DFT results

| Formula | Symmetry | Theory | Result |
|---|---|---|---|
| V2CoPt3 | Cmmm | r2SCAN + SOC | magneto-crystalline anisotropy energy density K_MCA 1.21 MJ/m³; magnetic anisotropy energy (MAE) 0.21 meV per magnetic atom |
| Ba2NiPt4Ge3 | P-4m2 | r2SCAN | electric field gradient asymmetry η at the nickel nucleus 0.02 |
| Ba6AsN | C2/m | r2SCAN+rVV10 | calculated energy band gap 0.00 eV |
| CsUCl4 | C2/c | r2SCAN+U shifted to the HSE06 gap | real refractive index (589 nm) 1.48 |
| La12Co6In | Im-3 | r2SCAN + SOC | orbital moment of La for c-axis magnetisation -0.005 μB |
| Y2HfIr2In3 | Amm2 | r2SCAN | electric field gradient Vzz at Ir 25.5 ×10²¹ V/m²; electric field gradient asymmetry η at the iridium nucleus 0.65; magnitude of the Ir quadrupole coupling constant 504 MHz; highest Ir NQR frequency 269 MHz |
| Li4Am(BO3)2 | P42/mnm | r2SCAN shifted to the HSE06 gap | direct-transition absorption coefficient α(589 nm) 8.6 per μm |
| MgV4Ir5 | P4/mmm | r2SCAN | paramagnetic Curie–Weiss temperature 156 K |